- RbBa2Pt8 (Cm), (001) surface: r2SCAN surface energy per unit area 0.80 J/m^2
- YTaN2 (Pnma), (010) surface: r2SCAN surface energy per unit area 2.13 J/m^2
- Ti3AlGeSi4 (Cmc2_1), (0 1 0) surface plane: r2SCAN surface energy per unit area 1.79 J/m^2
- Bi3Sc3Mo2Se10S3 (P312), (0001) surface plane: r2SCAN+rVV10 surface energy per unit area 0.15 J/m^2
- Ta2Co3Si (P6_3/mmc), (11-21) surface plane: r2SCAN surface energy per unit area 2.88 J/m^2
- Li2TiN2 (Ibca), (110) surface: r2SCAN surface energy per unit area 1.74 J/m^2
- Hf2RePt (Fm-3m), (1 1 0) surface plane: r2SCAN surface energy per unit area 2.02 J/m^2
- SrPa2O6 (Immm), (0 1 0) surface plane: r2SCAN surface energy per unit area 0.84 J/m^2
- CdGa2Al2SiSb6 (I-42d), (107) surface: r2SCAN+rVV10 surface energy per unit area 0.72 J/m^2
- RaAg2GeS4 (I222), (100) surface: r2SCAN+rVV10 surface energy per unit area 0.47 J/m^2
- LuAlO3 (P6_3cm), (11-20) surface plane: r2SCAN surface energy per unit area 1.03 J/m^2
- Sr2HfO4 (Pbam), (111) surface: r2SCAN surface energy per unit area 0.88 J/m^2